Computed values

Q: What does GGA-PBEsol give for neutral Al$_\text{Ru}$ in RuAl$_{2}$ [I4/mmm, tetragonal] (under -0.5% of biaxial strain in the (001) plane, 27-atom cell)?
A: The calculated gap between filled and empty levels is 0.000 eV.

Q: What does LDA give for a (100)-oriented surface of magnesium metagermanate (MgGeO$_{3}$) [C2/m, monoclinic] (10.7 Å film) (remark: doubtful: it includes the strain energy of another functional's geometry)?
A: The surface energy is 1.20 J/m².

Q: What does HSE06@PBE give for the (11-20) surface of InAlSb2 [R3m] (11.4 Å film)?
A: The electron affinity is 3.86 eV.

Q: What does PET-OMat-S (machine-learned potential) give for ZnCd$_{5}$W$_{2}$N$_{8}$ [P1, triclinic]?
A: The shear modulus (Hill average) is 39.26 GPa, the Young's modulus (Hill average) is 105.6 GPa, the highest zone-centre vibration of the computed cell is 860.7 cm⁻¹, the energy of mixing from Zn3WN4 and Cd3WN4 in the Pmn21 structure is 5.740 meV/atom, the Poisson's ratio (Hill average) is 0.345 and the longitudinal speed of sound in a polycrystal is 4.694 km/s.

Q: What does HSE06@PBE give for MgSnZn$_{2}$O$_{4}$ [P1, triclinic]?
A: The calculated band gap is 1.93 eV.

Task: estimate the PET-OMat-S (machine-learned potential) result for a (100)-oriented surface of CoAsP [P2$_{1}$, monoclinic] (15.6 Å film).
Answer: surface energy 0.84 J/m²

Task: estimate the PBE0@PBE result for a sheet of In2SeS [Cm] (1 layer) (remark: doubtful).
Answer: ionization energy 6.95 eV

Task: estimate the r²SCAN+rVV10 result for a sheet of Al2TeSe [R3m] (1 layer).
Answer: calculated band gap 1.85 eV

Q: What does GGA-PBEsol give for the (100) surface of AgInSe2 [P4/nmm] (7.9 Å film)?
A: The electron affinity is 4.53 eV.

Q: What does r²SCAN give for the (010) surface of TiTaW2 [Cmm2] (6.8 Å film)?
A: The density of states within about 0.2 eV of the Fermi level is 1.169 states/eV per atom.

Task: estimate the r²SCAN result for the (0001) surface of Li5Sn2 [R-3m] (19.8 Å film).
Answer: density of states within about 0.2 eV of the Fermi level 0.336 states/eV per atom

Task: estimate the AM05 result for Si$_\text{Al}$ in GaAlCO [P3m1, trigonal] (1 in 9).
Answer: density of states within about 0.4 eV of the Fermi level 0.086 states/eV per atom

Q: What does LAK give for a (001)-oriented surface of rocksalt scandium nitride [Fm$\bar{3}$m, cubic] (6.8 Å film) (remark: doubtful: it includes the strain energy of another functional's geometry)?
A: The surface energy is 1.31 J/m².

Q: What does GGA-PBEsol give for neutral v$_\text{Al}$ (site 2 of 2) in dhcp aluminum (48-atom cell)?
A: The density of states within about 0.4 eV of the Fermi level is 0.395 states/eV per atom.

Task: estimate the rev-vdW-DF2 result for MoTaS2Se2 [P-6m2] (remark: doubtful).
Answer: density of states within about 0.4 eV of the Fermi level 0.401 states/eV per atom

Q: What does HSEsol give for a 2D form of MnFeP$_{2}$Te$_{6}$?
A: The calculated band gap is 0.00 eV.

Task: estimate the r²SCAN result for the (11-20) surface of Al4P3As [R3m] (9.8 Å film) (remark: doubtful: it includes the strain energy of another functional's geometry).
Answer: surface energy 0.98 J/m²

Q: What does GGA-PBE give for a (010)-oriented surface of AuCuSn$_{8}$ [C222, orthorhombic] (5.9 Å film) (remark: doubtful: the k-mesh, or the interpolation on it, may be too coarse)?
A: The work function is 3.71 eV.

Q: What does GGA-PBEsol give for Cs$_{2}$PbSnI$_{5}$Br [Pmmm, orthorhombic]?
A: The volume is 46.2 Å³ per atom.

Task: estimate the r²SCAN result for Si$_\text{P}$ in Al$_{2}$NP [P3m1, trigonal] (1 in 9).
Answer: lattice constant a 3.445 Å, lattice constant c 5.822 Å, mean distance from the doped site to its 4 nearest neighbours 2.324 Å and change in volume per atom 0.110 %

Task: estimate the GGA-PBE result for Al$_{2}$Ir [P4/mmm, tetragonal].
Answer: density of states within about 0.4 eV of the Fermi level 0.322 states/eV per atom

Task: estimate the GGA-PBE result for a (100)-oriented surface of ZrFePdSi$_{2}$ [I$\bar{4}$m2, tetragonal] (3.9 Å film) (remark: doubtful).
Answer: work function 4.53 eV

Task: estimate the HSE result for B substituting for Ge (site 1 of 2) in SiGe3O8 [Immm] (11.1% B).
Answer: calculated widest gap near the Fermi level 3.705 eV, calculated gap between filled and empty levels 0.320 eV, net spin moment of the cell 0.997 μB and largest spin moment on one atom 0.349 μB

Q: What does r²SCAN give for B$_{3}$N$_{2}$P [P3m1, trigonal]?
A: The lattice constant a is 2.786 Å and the lattice constant c is 6.912 Å.